First-principles data

ZrTi4Be5 [P4/mmm] by DFT (r2SCAN) -> modulus of rigidity 80 GPa, Young's modulus E 198 GPa
monoclinic RbMn2AlO6 [P2/m, no. 10] by r²SCAN+rVV10 -> modulus of rigidity 41 GPa, Young's modulus E 104 GPa
CsCd4Sb3 [Cmcm] by r²SCAN+rVV10 -> modulus of rigidity 16 GPa, Young's modulus E 42 GPa
tetragonal LaNiSi3 [I4mm, no. 107] by DFT (r2SCAN) -> modulus of rigidity 72 GPa, Young's modulus E 180 GPa
pyroxmangite (MnSiO3) by r²SCAN+U -> modulus of rigidity 47 GPa, Young's modulus E 122 GPa
monoclinic Gd2HfTaN4 [P2/m, no. 10] by DFT-PBE -> modulus of rigidity 144.5 GPa, Young's modulus E 354 GPa
hexagonal NaBeAs [P-6m2, no. 187] by DFT (r2SCAN) -> modulus of rigidity 31 GPa, Young's modulus E 77 GPa
Cs2CuAcCl6 [Fm-3m] by r²SCAN+rVV10 -> modulus of rigidity 7 GPa, Young's modulus E 19.6 GPa